First-principles data

PBEsol predicts that monoclinic Sc₃SrTe₆ (C2/m, monoclinic) has an E_f of -1.24 eV per atom.
r2SCAN+rVV10 gives HgIn2Te4 (P212121) an E_f of -0.37 eV per atom.
r2SCAN gives tetragonal MgLi₆Cl₈ (P4̄2m, tetragonal) an E_f of -2.06 eV per atom.
r2SCAN gives orthorhombic TaAlNa₂O₅ (Pnma, orthorhombic) an E_f of -2.84 eV per atom.